r²SCAN predicts that Ba2Y2O5 (Ima2) has a net spin moment of 0.00 μ_B/atom. r2SCANh predicts that Lu15Bi16RhO48 (R3) has a net spin moment of 0.00 μ_B/atom. r²SCAN predicts that Ta2PdAl3 (P63/mmc) has a net spin moment of 0.00 μ_B/atom. r²SCAN predicts that Sc3GaO6 (Ia-3) has a net spin moment of 0.00 μ_B/atom. r2SCAN+rVV10 predicts that Bi₃La₂Ba₂ (P1) (remark: the magnetic order is undecided) has a net spin moment of 0.14 μ_B/atom. r²SCAN predicts that Zr₃Sc₈Na₃S₁₆ (R3m) has a net spin moment of 0.00 μ_B/atom. r²SCAN gives MoLuN₃ (C2/c) a net spin moment of 0.00 μ_B/atom. r2SCAN+rVV10 gives HfK₂O₃ (Immm) a net spin moment of 0.00 μ_B/atom. r2SCAN+rVV10 predicts that ZnDyCsSe₃ (Cmcm) (remark: 4f moments left out) has a net spin moment of 0.00 μ_B/atom. r²SCAN gives TiSnO4 (P2/c) a net spin moment of 0.00 μ_B/atom. r²SCAN predicts that PtIrNi₂ (P4/mmm) has a net spin moment of 0.00 μ_B/atom. r2SCAN+rVV10 predicts that Ga₂HgSe₂ (R3̄m) has a net spin moment of 0.00 μ_B/atom. r²SCAN predicts that Ti₁₇NiN₁₈ (P4/mmm) has a net spin moment of 0.00 μ_B/atom. vdW-DF3-opt2 gives Mo₃K₂S₁₃ (P31m) a net spin moment of 0.00 μ_B/atom. r2SCAN+rVV10 gives Ti₅Pb₁₈TeO₃₆ (Cm) a net spin moment of 0.00 μ_B/atom. r²SCAN predicts that GaPbLiF₆ (P3̄1c) has a net spin moment of 0.00 μ_B/atom. revTPSS gives W2Cr3Ga (P-3m1) a net spin moment of 0.48 μ_B/atom. r²SCAN predicts that Zr2Fe2GeSi (Pmn21) has a net spin moment of 0.69 μ_B/atom. r²SCAN gives NdOBr (neodymium oxybromide) (P4/nmm) (remark: 4f moments left out) a net spin moment of 0.00 μ_B/atom. GGA-PBEsol gives In₂Pt₂YLi₃ (R3m) a net spin moment of 0.00 μ_B/atom. r²SCAN gives K3BiS3 (P213) a net spin moment of 0.00 μ_B/atom. r²SCAN gives Pt₈Na (P3̄m1) a net spin moment of 0.00 μ_B/atom. r²SCAN predicts that SmPdSn (P-62m) (remark: 4f moments left out) has a net spin moment of 0.00 μ_B/atom. r²SCAN gives Fe₄BP₂ (I4/mcm) (remark: the magnetic order is undecided) a net spin moment of 0.00 μ_B/atom.